Computed values

r²SCAN predicts that an H atom (neighbours Zn at 1.66 Å (which has 3 O), Zn at 1.73 Å (3 O); nearest O at 2.51 and 2.57 Å; H at 2.29 Å) at an O vacancy holding two H (charge 0; as two H on metals; the missing O was bonded to 2 In and 2 Zn; nearest metals In at 2.1 Å, Zn at 2.3 Å, In at 2.4 Å, Zn at 2.6 Å and Zn at 3.7 Å) in amorphous indium gallium zinc oxide with an atomic ratio of In:Ga:Zn = 5:1:3 (remark: such values missed their lab check, which had only other elements; a learned potential made the glass; the sign means little, as η is near 1) has a ²H quadrupole coupling constant C_Q of 0.043 MHz and a η_Q of 0.95. r²SCAN predicts that an H atom (of a hydroxyl; nearest O at 1.002 and 1.64 Å; its O has Zn at 2.08 Å (which has 4 O), In at 2.25 Å (5 O), In at 2.39 Å (6 O)) at interstitial H (charge -1; as a hydroxyl; nearest metals In at 2.6 Å, Zn at 2.6 Å, In at 2.6 Å, In at 2.9 Å and Zn at 2.9 Å) in amorphous In-Zn oxide (In:Zn = 1:1) (remark: such values missed their lab check, which had only other elements; a learned potential made the glass; metals trap two of the electrons, and in HSE06 such forms are almost never as stable as charge +1; includes a lasting rearrangement of the glass) has a ²H quadrupole coupling constant C_Q of 0.187 MHz and a η_Q of 0.03.